| Formula | Space group | System | Functional | Remark | net spin moment [μ_B/atom] |
|---|---|---|---|---|---|
| TiV₃Pd₄Si₄ | Pm, no. 6 | - | DFT-LDA | - | 0.00 |
| Sr₂FeO₃Cl | P4/nmm, no. 129 | (100) surface, 3.9 Å thick layer | HSEsol | not the ground state | 0.71 |